SiClI₃ adsorbate on Ru/Si-terminated RuSi(110) in the CsCl structure by RPBE//rev-vdW-DF2 (remark: the same calculation in rev-vdW-DF2 missed its lab check; some starts fell apart, so it may be short-lived) → E_ad (negative = bound) 0.19 eV, E_f (vs. HCl(g), SiH₄(g), HI(g), H₂(g)) -2.21 eV
bridged organosilica glass (SiCOH) with 25% CH₂ and 75% O bridges (simulated as Si₃₂C₁₆O₄₈H₃₂), reaction Si-C + HF → Si-F + H-C of one molecule with one Si-C bond, at one 1.87 Å bond picked for a low product, with the attacked Si bonded to 2 O and 2 C, and the leaving C to 2 H and 2 Si at angles of 107°, 111° and 116° to the bond, in the product by r2SCAN+rVV10 (remark: the glass is a bond-switching model) → Bader charge on the attacked Si atom 3.16 e, atoms-in-molecules (AIM) net charge of the leaving carbon -0.77 e, net Bader charge on the reacting molecule's F -0.86 e, net atomic charge of the transferred H from Bader analysis 0.00 e
MoOI₃ adsorbed on the Mo (110) facet by RPBE//rev-vdW-DF2 (remark: the same calculation in rev-vdW-DF2 missed its lab check; some starts fell apart, so it may be short-lived) → E_ad (negative = bound) -4.58 eV, formation energy taking Mo(s), HI(g), H₂O(g) and H₂(g) as the reference states -5.54 eV
InP (F-43m), Te on P's site at the intrinsic stacking fault on (111), charge +1, relative to its site in the bulk on the polar fault's lower-energy side by HSE06 on r2SCAN geometries (VASP) (remark: not checked against measurements; uncertain by about 0.005 eV from the potential step across the fault) → relative energy of the site in a hexagonally stacked layer 0.4 Å from the fault centre towards the anion-terminated face 0.010 eV, site energy at 3.0 Å from the fault center toward the cation face (hexagonal stacking) -0.007 eV
free-standing wurtzite (P6_3mc) GaN(0001) slab with 3 cation layers, 3 each of F⁻ and H⁺ adsorbed on the positive and negative surfaces, respectively, per 2×2 cell of 35 Å² by PBEsol on r2SCAN+rVV10 geometries (remark: not checked against measurements; rough, as the bare film leaves this phase) → E_ads per charge pair put on the faces of the bare film by taking up HF (negative if favourable) -2.373 eV
gas-phase reaction Sb(NEt2)3 → Sb(NHEt)(NEt2)2 + C2H4 by ωB97M(2)//PBE0-D3(BJ) (remark: not checked against measurements) → reaction enthalpy at 298 K 79.1 kJ mol⁻¹
amorphous In-Ga-Zn oxide (In:Ga:Zn = 2:1:3), O atom (of a hydroxyl; neighbours Zn at 2.07 Å (which has 5 O), In at 2.23 Å (6 O), In at 2.30 Å (6 O); H at 0.986 Å; 0.99 Å from the defect) at interstitial H (charge +1; as a hydroxyl; nearest metals In at 2.3 Å, Zn at 2.5 Å, In at 2.6 Å, Zn at 3.0 Å and In at 3.1 Å) by r2SCAN (remark: such values missed their lab check; a learned potential made the glass) → oxygen-17 quadrupolar coupling C_Q -4.67 MHz, asymmetry η_Q of the quadrupole coupling tensor 0.39
1,3-dimethylimidazol-2-ylidene adsorbed on bare Co(0001), molecular adsorption, coverage 1.19 nm⁻² by r2SCAN+rVV10 (remark: this method missed its lab check) → energy of adsorption, negative when adsorption is favorable -2.12 eV
Na adatom on free-standing monolayer 2H-WS₂ by HSE06 (remark: depends on the cell's size; not checked against measurements) → neutral defect formation energy referenced to bcc Na 0.25 eV
wurtzite AlN (P63mc), C on N's site, net spin 0 μB at charge +5 and 1 μB at charge +4, in a metastable form at charge +4 by HSE06 (remark: it has rearranged away from the named sites; an unsure charge correction; such barriers missed their lab check, and real ones can be far lower) → classical barrier to hole trapping by the defect in charge state +4, from configuration-coordinate curves 0.10 eV, Marcus barrier for hole capture in charge state +4 0.10 eV
InGaZnO₄ in the amorphous state, O atom (bonded to 2 In, 1 Ga and 1 Zn; 3.20 Å from the defect) at an O vacancy (charge 0; the missing O was bonded to 1 In, 1 Ga and 2 Zn; nearest metals Ga at 1.5 Å, Zn at 1.7 Å, In at 2.3 Å, Zn at 2.6 Å and Zn at 3.3 Å) by LAK on r2SCAN geometries (remark: such values missed their lab check; a learned potential made the glass; the sign means little, as η is near 1) → oxygen-17 quadrupolar coupling C_Q -1.25 MHz
amorphous InGaZnO_x (In/Ga/Zn molar ratio 1/2/1), O atom (bonded to 1 In, 2 Ga and 1 Zn; 2.62 Å from the defect) at an O vacancy holding two H (charge +2; as one H on metal and a hydroxyl; the missing O was bonded to 2 In, 1 Ga and 1 Zn; nearest metals Zn at 2.0 Å, Ga at 2.1 Å, In at 2.5 Å, In at 2.9 Å and Ga at 3.2 Å) by r2SCAN (remark: such values missed their lab check; a learned potential made the glass) → oxygen-17 quadrupolar coupling C_Q 2.96 MHz, asymmetry η_Q of the quadrupole coupling tensor 0.82